DFT (LDA) gives substitutional Cu (CuSn) in alpha-Sn (1 of 32 replaced) (remark: doubtful) a substitution energy E_sub of 1.50 eV.
DFT (r2SCAN) gives a Te atom occupying a Cl lattice site (TeCl) in monoclinic Cs₄HClBr₂ (P2/m, no. 10) (1 of 4 replaced) a substitution energy E_sub of 3.57 eV.
hybrid DFT (HSE06) gives C substituting for N (site 5 of 7) in InGa2Al4N7 (R3m) (1 in 21) (remark: doubtful: it includes the strain energy of another functional's geometry) a substitution energy E_sub of 3.92 eV.
OFR2 gives an Au atom occupying a vanadium lattice site (Au_V) in V₂Ta Laves phase (Fd-3m, no. 227) (1 of 16 replaced) (remark: doubtful: it includes the strain energy of another functional's geometry) a substitution energy E_sub of -0.96 eV.
DFT-PBEsol gives a N atom occupying a C lattice site (NC) in orthorhombic Sc₃CP (Cmcm, no. 63) (1 of 6 replaced) a substitution energy E_sub of -2.64 eV.
PET-OMat-S (machine-learned potential) gives Si substituting for N (site 2 of 2) in Y5ScN6 (C2/m) (1 in 24) a substitution energy E_sub of 5.63 eV.
PET-OMat-S (machine-learned potential) gives Au substituting for Pt in Mg2LaPt2 (I4/mmm) (1 in 10) a substitution energy E_sub of 0.57 eV.
DFT (LDA) predicts that a Ta atom occupying a Mo lattice site (Ta_Mo) (site 1 of 2) in trigonal VMo₂TiS₈ (P3m1, no. 156) (1 of 6 replaced) (remark: doubtful: it includes the strain energy of another functional's geometry) has a substitution energy E_sub of -0.41 eV.
DFT (r2SCAN) gives a Nb atom occupying a Sc lattice site (NbSc) (next to 7 Ga) in orthorhombic Ga₃PdSc₄ (Pmm2, no. 25) (1 of 16 replaced) a substitution energy E_sub of 1.05 eV.
DFT-PBEsol gives Zr substituting for Hf (site 3 of 3) in Hf3TiO8 (Pm) (1 in 12) (remark: doubtful: two programs disagree under PBEsol) a substitution energy E_sub of 0.06 eV.
r2SCAN+SOC predicts that a Hf atom occupying a La lattice site (HfLa) (14-fold site) in rhombohedral Ir₂La₃ (R-3, no. 148) (1 of 18 replaced) has a substitution energy E_sub of 0.08 eV.
vdW-DF2 predicts that a Fe atom occupying a Co lattice site (FeCo) in tetragonal Pt₃Co (I4/mmm, no. 139) (1 of 8 replaced) (remark: doubtful: it includes the strain energy of another functional's geometry) has a substitution energy E_sub of -0.42 eV.
hybrid DFT (HSE06) predicts that a Mg atom occupying an Al lattice site (MgAl) in AlMn₂B₂ MAB phase (Cmmm, no. 65) (1 of 5 replaced) (remark: doubtful: it relaxed to a cell whose proportions differ from the given one's by over 8%) has a substitution energy E_sub of -5.94 eV.
hybrid DFT (HSE06) gives an In atom occupying a Fe lattice site (InFe) in CuAl2-type FeGe₂ (1 of 8 replaced) (remark: doubtful: it includes the strain energy of another functional's geometry) a substitution energy E_sub of 1.76 eV.
DFT-PBEsol gives In substituting for V in VRh3 (Pm-3m) (1 in 8) a substitution energy E_sub of 0.75 eV.
DFT-PBEsol predicts that a Te atom occupying a S lattice site (TeS) (site 1 of 4) in monoclinic CoLi₂GeS₄ (Pc, no. 7) (1 of 16 replaced) has a substitution energy E_sub of 1.10 eV.
r2SCAN+D3(BJ) gives Be substituting for Ga in Ga2S2Te (I41md) (1 in 16) (remark: doubtful: it includes the strain energy of another functional's geometry) a substitution energy E_sub of 0.76 eV.
DFT-PBEsol gives a Ga atom occupying an Al lattice site (GaAl) in cubic Al₂Sc₆CO (Fm-3m, no. 225) (1 of 8 replaced) a substitution energy E_sub of -0.41 eV.
DFT (r2SCAN) gives a Be atom occupying a Pt lattice site (BePt) in orthorhombic PtSi (Pnma, no. 62) (1 of 16 replaced) (remark: doubtful) a substitution energy E_sub of 2.16 eV.
hybrid DFT (HSE06) gives Cu substituting for Ni (9-fold site) in Mg3TiNi4 (P4/mmm) (1 in 16) (remark: doubtful: it includes the strain energy of another functional's geometry) a substitution energy E_sub of 0.60 eV.
BEEF-vdW gives Mn substituting for Ti in Ti3Sn (Pm-3m) (1 in 24) (remark: doubtful: it includes the strain energy of another functional's geometry) a substitution energy E_sub of 0.65 eV.
hybrid DFT (HSE06) predicts that Ir substituting for In in TiAl3-type Pd3In (I4/mmm) (1 in 8) has a substitution energy E_sub of 3.58 eV.
r2SCAN+SOC gives Mo substituting for Sb in Hf4C2SbTe (P-6m2) (1 in 4) (remark: doubtful: it includes the strain energy of another functional's geometry) a substitution energy E_sub of 2.69 eV.
OFR2 predicts that a Zr atom occupying a Ti lattice site (ZrTi) (7-fold site) in tetragonal Ti₅Se₄ (I4/m, no. 87) (1 of 15 replaced) (remark: doubtful: it includes the strain energy of another functional's geometry) has a substitution energy E_sub of -0.01 eV.